Calculated properties

* Y5W2O12 [C2/m]: r2SCAN formation energy per atom -3.37 eV per atom
* Zn2MgO3 [Imm2, no. 44]: r2SCANh formation energy per atom -2.06 eV per atom
* Fe4La2Ba6O15 [Cc, no. 9]: r2SCAN+U formation energy per atom -2.73 eV per atom
* TiNbTe4 [P2/m]: vdW-DF3-opt2 formation energy per atom -0.56 eV per atom
* NbLaN2 [P4/nmm, no. 129]: r2SCAN formation energy per atom -1.26 eV per atom
* WTa3Lu12O28 [P1, no. 1]: r2SCAN formation energy per atom -3.58 eV per atom
* Ga4YLi [P-6m2, no. 187]: r2SCAN+rVV10 formation energy per atom -0.58 eV per atom
* SnAlAgS4 [I-4, no. 82]: r2SCAN formation energy per atom -0.71 eV per atom
* MgHg2 [I4/mmm]: PBEsol formation energy per atom -0.22 eV per atom; vs expt.: formation enthalpy -60.5 kJ/mol (298 K, Knudsen effusion mass spectrometry)
* Hg2CdSeS2 [Cmc21]: r2SCAN formation energy per atom -0.40 eV per atom
* A-site-ordered perovskite Cr4Cu3YO12: r2SCAN+rVV10 formation energy per atom -2.10 eV per atom
* Fe3Sb2O4Br4 [Cmce, no. 64]: r2SCAN+U+rVV10 formation energy per atom -1.22 eV per atom
* Ti2MgCaO6 [R3, no. 146]: r2SCAN formation energy per atom -3.31 eV per atom
* InV2N [P63/mmc, no. 194]: r2SCAN formation energy per atom -0.73 eV per atom
* GaAg6Mg3 [P21/m, no. 11]: r2SCAN formation energy per atom -0.13 eV per atom
* Mg2SrP2 [P-3m1, no. 164]: HSE06 formation energy per atom -1.09 eV per atom
* MoIr7N16 [P1, no. 1]: r2SCAN formation energy per atom 0.29 eV per atom
* VCo16Ca3O32 [P1, no. 1]: r2SCAN+U formation energy per atom -1.40 eV per atom
* MnPb7Rb24F48 [P-1, no. 2]: r2SCAN formation energy per atom -2.74 eV per atom
* AlTi2HfN [Cmcm, no. 63]: r2SCAN formation energy per atom -1.08 eV per atom
* In8Ag8Te7Se8S [C2, no. 5]: HSEsol formation energy per atom -0.45 eV per atom
* GaTlSe2 [I4/mcm, no. 140]: r2SCAN formation energy per atom -0.68 eV per atom
* V2Si [Pnma, no. 62]: r2SCAN formation energy per atom -0.54 eV per atom
* zircon-type ScPO4 [I41/amd]: r2SCAN formation energy per atom -3.16 eV per atom
* Zr3O [R32, no. 155]: r2SCAN formation energy per atom -1.52 eV per atom
* La4BaO6 [Cmcm, no. 63]: r2SCAN formation energy per atom -3.24 eV per atom
* Zn8Pd3La3 [Immm, no. 71]: PBEsol formation energy per atom -0.50 eV per atom
* InNb4Ti [Amm2, no. 38]: r2SCAN formation energy per atom -0.07 eV per atom
* Gd2Li2Sb2Se9 [Pbam, no. 55]: r2SCAN+rVV10 formation energy per atom -1.09 eV per atom
* Bi3Sc10Te3 [P-62m, no. 189]: r2SCAN+rVV10 formation energy per atom -0.83 eV per atom
* Sc5Se6 [C2/m]: r2SCAN formation energy per atom -1.92 eV per atom
* wurtzite ZnS: r2SCAN+rVV10 formation energy per atom -0.97 eV per atom; vs expt.: ZnS (F-43m): formation enthalpy -205.98 kJ/mol (298 K, more stable of two crystalline forms)